Computed values

Q: What does rev-vdW-DF2 give for the point defect V(Cd)^0 in CdSnSiO5 in C2/c, no. 15 (pure-element reservoirs, 48-atom supercell) (remark: doubtful: it includes the strain energy of another functional's geometry)?
A: The formation energy is 5.88 eV.

Q: What does DFT (r2SCAN) give for the point defect Sb(Ga)^0 (site 4 of 7) in Ga7P6Sb in R3m, no. 160 (pure-element reservoirs, 42-atom supercell)?
A: The formation energy is 3.18 eV.

Task: estimate the DFT-PBEsol result for the point defect C(i)^0 in W4Ir5Zn in P4/mmm, no. 123 (pure-element reservoirs, 40-atom supercell) (remark: doubtful).
Answer: formation energy 1.02 eV

Q: What does DFT (LDA) give for a neutral Se vacancy (next to 6 Ca) in Ca4LaSe5 in I4/mmm (30-atom cell, from the pure elements) (remark: doubtful: it includes the strain energy of another functional's geometry)?
A: The formation energy is 4.78 eV.

Task: estimate the DFT (LDA) result for a neutral Cl vacancy (site 1 of 2) in KNaSn2Cl6 in R3 (30-atom cell, from the pure elements) (remark: doubtful: it includes the strain energy of another functional's geometry).
Answer: formation energy 3.54 eV

Q: What does DFT (r2SCAN) give for the point defect V(Al)^0 (site 1 of 3) in In2GaAl3P6 in Pm, no. 6 (pure-element reservoirs, 24-atom supercell)?
A: The formation energy is 5.16 eV.

Q: What does DFT-PBEsol give for the point defect Y(Al)^0 in YZn2Al2 in I4/mmm, no. 139 (pure-element reservoirs, 25-atom supercell)?
A: The formation energy is 2.07 eV.

Q: What does PET-OMat-S (machine-learned potential) give for the point defect V(Ir)^0 (8-fold site) in La3Ir3Ga2 in P2_1/m, no. 11 (pure-element reservoirs, 32-atom supercell)?
A: The formation energy is 1.40 eV.

Task: estimate the DFT-PBEsol result for a neutral Zn vacancy (site 3 of 3) in ZrPt6Zn5 in C2/m (36-atom cell, from the pure elements) (remark: doubtful).
Answer: formation energy 1.65 eV

Q: What does DFT (LDA) give for the point defect In(i)^0 in In2S in R-3m, no. 166 (supercell of 24 atoms, under indium-rich conditions) (remark: doubtful: it includes the strain energy of another functional's geometry)?
A: The formation energy is 0.56 eV.

Task: estimate the hybrid DFT (HSE06) result for the point defect O(i)^0 in KMgH9C2O10 in P-1, no. 2 (pure-element reservoirs, 46-atom supercell) (remark: doubtful: it includes the strain energy of another functional's geometry).
Answer: formation energy 3.22 eV

Task: estimate the DFT (r2SCAN) result for the point defect Ca(Au)^0 in CaAuCu4 in F-43m, no. 216 (pure-element reservoirs, 24-atom supercell).
Answer: formation energy 0.97 eV

Task: estimate the r2SCAN+SOC result for the point defect V(Ge)^0 in CaIr2Ge2 in I4/mmm, no. 139 (pure-element reservoirs, 25-atom supercell) (remark: doubtful: it includes the strain energy of another functional's geometry).
Answer: formation energy 3.11 eV

Task: estimate the DFT-PBEsol result for the point defect As(Al)^0 (site 3 of 6) in GaAl6PAs6 in R3m, no. 160 (pure-element reservoirs, 42-atom supercell).
Answer: formation energy 2.25 eV

Q: What does PET-MAD-S 1.6 (machine-learned potential) give for the point defect V(Sn)^0 in SrAu2ZnSn in I-4m2, no. 119 (pure-element reservoirs, 25-atom supercell)?
A: The formation energy is 1.26 eV.

Q: What does DFT-PBEsol give for the point defect Mg(Se)^0 (site 2 of 2) in MgMnSe2O8 in I-4m2, no. 119 (pure-element reservoirs, 36-atom supercell)?
A: The formation energy is -2.90 eV.

Task: estimate the TM result for the point defect V(P)^0 in Sc2PAs in R-3m, no. 166 (pure-element reservoirs, 28-atom supercell) (remark: doubtful: it includes the strain energy of another functional's geometry).
Answer: formation energy 3.28 eV

Q: What does hybrid DFT (HSE06) give for the point defect Ga(Ge)^0 (site 3 of 3) in La2Cu3GaGe4 in P-4m2, no. 115 (pure-element reservoirs, 30-atom supercell) (remark: doubtful: it includes the strain energy of another functional's geometry)?
A: The formation energy is 0.08 eV.

Task: estimate the DFT-PBEsol result for the point defect V(Sr)^0 in CsSrF3 in P4/mbm, no. 127 (pure-element reservoirs, 30-atom supercell).
Answer: formation energy 13.21 eV

Q: What does hybrid DFT (HSE06) give for the point defect V(O)^0 (4-fold site) in Cs2U2O7 in C2/m, no. 12 (pure-element reservoirs, 33-atom supercell) (remark: doubtful: it includes the strain energy of another functional's geometry)?
A: The formation energy is 4.08 eV.

Task: estimate the DFT-PBEsol result for the point defect V(Nb)^0 in NbRu3Ni2Al4 in Amm2, no. 38 (pure-element reservoirs, 40-atom supercell).
Answer: formation energy 1.74 eV

Q: What does SCAN+rVV10 give for the point defect V(S)^0 (next to 2 Cd and 2 Mg) in MgCd5S2Te4 in Cm, no. 8 (pure-element reservoirs, 24-atom supercell) (remark: doubtful: it includes the strain energy of another functional's geometry)?
A: The formation energy is 3.50 eV.

Task: estimate the MACE-MPA-0 (machine-learned potential) result for the point defect In(Sb)^0 (site 1 of 4) in In4GaPSb4 in Cm, no. 8 (pure-element reservoirs, 30-atom supercell).
Answer: formation energy 0.91 eV

Q: What does DFT (LDA) give for the point defect V(Ga)^0 (site 6 of 6) in Ga6AlAs4Sb3 in P1, no. 1 (pure-element reservoirs, 28-atom supercell) (remark: doubtful: it includes the strain energy of another functional's geometry)?
A: The formation energy is 2.73 eV.